DFT results

Task: estimate the DFT (r2SCAN) result for the (110) surface of Sc2TeO6 [P42/mnm].
Answer: surface energy 1.20 J/m²

Task: estimate the the Bethe-Salpeter equation (on r2SCAN's bands) result for Sr9Y2O12 [P-3m1] (gap: G0W0).
Answer: binding energy of the lowest singlet exciton by the Bethe-Salpeter equation 0.554 eV, height of the first bright exciton above the lowest singlet 5 meV, separation of the lowest singlet from the first that isn't dark 5 meV, total oscillator strength of the first bright exciton 1.00 per nm³, best-polarised oscillator strength of the first bright exciton 1.5 per nm³ and height of the lowest singlet exciton above the lowest triplet 41.0 meV

Task: estimate the DFT (r2SCAN) result for Pd3Zn4 [I4/mmm].
Answer: density 9.90 g/cm³, cohesive energy 3.11 eV/atom and states at Fermi level 0.284 per eV per atom

Q: What does hybrid DFT (HSE06) give for SnHf2O6 [#136]?
A: The computed least direct gap is 4.71 eV, the density is 8.49 g/cm³ and the energy above competing phases is 42 meV/atom.

Q: What does DFT (r2SCAN) give for ReV2H [#119]?
A: The volume is 10.8 Å³ per atom.

Q: What does r2SCAN+U give for MnNiTl2O6 [#14]?
A: The electrons' distance to the next band at their edge is 0.96 eV, the holes' least distance to the next band, among the states near their edge is 0.00 eV, the hole mass in the lightest direction is 0.90 mₑ, the hole mass in the heaviest direction is 9.72 mₑ, the distance from the holes' edge to the other spin's is 0.50 eV and the holes' distance to the next band at their edge is 0.18 eV.

Q: What does DFT (r2SCAN) give for TlSr2LaHf2Zr2O12 [P1]?
A: The volume is 13.9 Å³ per atom.

Q: What does Boltzmann equation in PET-MAD, on a structure that the potential relaxed and DFT didn't give for MoTiKRbN4 [#29] (temperature: 300)?
A: The mean lattice thermal conductivity at 300 K by the Boltzmann equation in a learned potential is 1.33 W/(m K), the lattice thermal conductivity in its best direction at 300 K by the Boltzmann equation in a learned potential is 1.38 W/(m K), the lattice thermal conductivity in its worst direction at 300 K by the Boltzmann equation in a learned potential is 1.30 W/(m K), the ratio of the best direction's lattice thermal conductivity to the worst's at 300 K by the Boltzmann equation in a learned potential is 1.06, the mean lattice thermal conductivity with one isotope of each element at 300 K by the Boltzmann equation in a learned potential is 1.33 W/(m K) and the mean width of the phonons, as a share of their frequency, at 300 K by the Boltzmann equation in a learned potential is 5.58 %.

Q: What does HSE06 with spin-orbit coupling give for PbS2 [C2/c]?
A: The excess of the least direct gap over the band gap by HSE06 with spin-orbit coupling is 0.26 eV and the narrowing of HSE06's band gap by spin-orbit coupling is 0.18 eV.

Q: What does DD-r2SCANH with spin-orbit coupling give for Mo4Ga3Se11 [#150]?
A: The excess of the least direct gap over the band gap by DD-r2SCANH is 0.19 eV.

Task: estimate the DFT (r2SCAN) result for Al4Si3N8 [P3m1].
Answer: bulk modulus 188 GPa

Task: estimate the DFT (r2SCAN) result for the (101) face of AuSrBaSb [#129].
Answer: surface energy 0.46 J/m²

Task: estimate the hybrid DFT (HSE06) result for W2InLaO8 [#82].
Answer: computed band gap 2.37 eV

Q: What does r2SCAN+rVV10 give for Ir3Ge2Te [#14] (nonmagnetic calculation)?
A: The volume is 17.0 Å³ per atom.

Task: estimate the DFT (r2SCAN) result for Y8Pt8O27 [Cm].
Answer: density 8.56 g/cm³, energy above competing phases 39 meV/atom and cohesive energy 5.84 eV/atom

Task: estimate the DFT (r2SCAN) result for Na2ZnPbSn4 [Cc].
Answer: formation energy -0.15 eV per atom